Calculated properties

r2SCAN on r2SCAN+rVV10 geometries run on substitutional tungsten at the Hf site in the 180° polarization domain wall lying on (100) in Pca2_1 HfO2, tetragonal component reversed, polar layers kept in register, charge +2, site (0, 0, 0) in fractional coordinates of the non-polar parent cell, 51 Å² of wall for each defect (remark: not checked against measurements; uncorrected for its images' field, which can attract the wall) finished: energy of attraction between the defect and the domain wall (negative if they repel) = 0.160 eV, energy difference between the two domains (absolute value) = 0.003 eV
r2SCAN on r2SCAN+rVV10 geometries run on a vacancy of O at the 180° domain wall on (010) in polar orthorhombic (Pca21) HfO2, with the tetragonal pattern kept and the polar layers in register, at -1% biaxial strain across the polar axis, charge 0, defect at (0.25, 0.75, 0.25) of the non-polar parent's cell, 3-fold O site, one defect per 53 Å² of wall (remark: not checked against measurements) finished: energy of attraction between the defect and the domain wall (negative if they repel) = 0.068 eV, energy difference between the two domains (absolute value) = 0.000 eV